{"compound": "RuSeTe", "space_group": "Pmn21", "system": "(100) surface, 9.8 Å film", "method": "optB86b-vdW", "remark": "doubtful: it includes the strain energy of another functional's geometry", "γ_surf [J/m²]": 1.4}
{"compound": "Sc3CoC4", "space_group": "Immm", "system": "(100) surface, 8.4 Å film", "method": "DFT (LDA)", "γ_surf [J/m²]": 2.6}
{"compound": "Zr3MoC4", "space_group": "C2/m", "system": "(010) surface, 4.9 Å film", "method": "DFT-PBEsol", "γ_surf [J/m²]": 3.2}
{"compound": "D024 HfPd3", "space_group": "P6_3/mmc, hexagonal", "system": "(0001)-oriented surface, 16.3 Å slab", "method": "DFT (r2SCAN)", "remark": "doubtful: it includes the strain energy of another functional's geometry", "γ_surf [J/m²]": 1.7}
{"compound": "ordered Sn0.5Ge0.5O2", "space_group": "P2_1/c, monoclinic", "system": "(010)-oriented surface, 9.8 Å slab", "method": "DFT-PBE", "remark": "doubtful: it includes the strain energy of another functional's geometry", "γ_surf [J/m²]": 1.1}
{"compound": "Si4C", "space_group": "R3m, rhombohedral", "system": "(11-20)-oriented surface, 7.0 Å slab", "method": "Tersoff (force field)", "γ_surf [J/m²]": 0.7}
{"compound": "Al3P2As", "space_group": "Pmn2_1, orthorhombic", "system": "(100)-oriented surface, 3.9 Å slab", "method": "RPBE", "remark": "doubtful: it includes the strain energy of another functional's geometry", "γ_surf [J/m²]": 0.6}
{"compound": "PbSnSTe", "space_group": "R3m, rhombohedral", "system": "(11-20)-oriented surface, 8.8 Å slab", "method": "DFT-PBE", "γ_surf [J/m²]": 0.2}
{"compound": "ordered Sc0.5Al0.5N", "space_group": "P3m1, trigonal", "system": "(11-20)-oriented surface, 6.7 Å slab", "method": "DFT-PBE", "remark": "doubtful: it includes the strain energy of another functional's geometry", "γ_surf [J/m²]": 1.5}
{"compound": "wurtzite MgO", "system": "(10-10)-oriented surface, 8.6 Å slab", "method": "DFT-PBEsol", "γ_surf [J/m²]": 1.4, "experiment": "MgO (Fm-3m): mean surface energy = 1 J/m² (298 K)"}
{"compound": "NbTe4", "space_group": "P4/mcc, tetragonal", "system": "(110)-oriented surface, 9.4 Å slab", "method": "DFT-PBEsol", "remark": "doubtful: it includes the strain energy of another functional's geometry", "γ_surf [J/m²]": 0.2}
{"compound": "MgZnTe2", "space_group": "Pmn21", "system": "(100) surface, 4.5 Å film", "method": "MACE-MPA-0 (machine-learned potential)", "γ_surf [J/m²]": 0.2}
{"compound": "TiSi", "space_group": "Cmmm", "system": "(100) surface, 3.6 Å film", "method": "DFT-PBE", "γ_surf [J/m²]": 1.7}
{"compound": "TaSiC2", "space_group": "R3m, rhombohedral", "system": "(11-20)-oriented surface, 8.0 Å slab", "method": "DFT-PBEsol", "γ_surf [J/m²]": 2.1}
{"compound": "TiNbO4", "space_group": "Cmmm, orthorhombic", "system": "(100)-oriented surface, 13.2 Å slab", "method": "MACE-MPA-0 (machine-learned potential)", "γ_surf [J/m²]": 0.5}
{"compound": "W2MoCrN4", "space_group": "Cm, monoclinic", "system": "(010)-oriented surface, 7.1 Å slab", "method": "SevenNet-l3i5 (machine-learned potential)", "γ_surf [J/m²]": 1.8}